DFT results

Compound, Symmetry, System, Functional, Remark, Result, experiment
NaCl-type copper(I) iodide, -, -, DFT-LDA, doubtful, DOS within ~0.2 eV of E_F 0.228 states/eV per atom, -
Ta5MoC3N3, Imm2, -, PET-OMat-S (machine-learned potential), without LO-TO splitting, highest Γ-point phonon frequency 755 1/cm, -
ordered GeS0.5Te0.5, R-3m, -, DFT (PBE), -, volume 24.0 Å³ per atom, -
t-selenium, -, +2% [11-20] uniaxial strain, PBE+D3(BJ), doubtful: it relaxed to a cell whose proportions differ from the given one's by over 8%, hole effective mass m_h* harmonically averaged over directions 0.252 m₀; strain energy per atom 0.558 meV atom⁻¹; uniaxial stress (tension positive) 0.391 GPa, "unstrained Se (trigonal, P3121): hole mass = 1.4 m_e (density-of-states)"
SrPbZr2O6, I4mm, -, DFT (PBE), -, ρ 6.423 g/cm3; mean nearest-neighbor separation 2.165 Å; unit-cell parameter a 5.888 Å; c 8.549 Å; mean Zr-site bond distance (CN = 5) 2.079 Å, -
Ru4C3Si, R3, -, PET-OMat-S (machine-learned potential), -, formation energy 0.41 eV/atom, -
MnP-type PdSi, Pnma, +1.5% biaxial strain in the (001) plane, RPBE, -, DOS within ~0.2 eV of E_F 0.291 states/eV per atom, -
InSc2AlN4, P-4m2, "uniaxial ε_[100] = -2.25%, ε_⊥ = 0", MACE-MPA-0 (machine-learned potential), -, strain energy per atom 5.661 meV atom⁻¹; uniaxial stress (tension positive) -5.968 GPa, -
CuAu-I-type GaAs0.5Sb0.5, -, biaxially strained by +1.2% in the (001) plane, DFT-LDA, -, "strain energy per atom 2.155 meV atom⁻¹; average in-plane normal stress (+ tensile, − compressive) 1.133 GPa", -
La2ScFeO6, P4/mmm, using the La2ScAlO6 cell parameters, DFT (PBEsol), -, mean nearest-neighbor separation 2.075 Å; mean Fe-site bond distance (CN = 6) 1.922 Å, -
tin selenide (SnSe), -, "nanosheet, using the GeSe cell parameters", PET-OMat-S (machine-learned potential), without LO-TO splitting, highest Γ-point phonon frequency 180 1/cm, -
AgCuAl4, P4/mmm, -, SevenNet-l3i5 (machine-learned potential), -, volume 17.9 Å³ per atom, -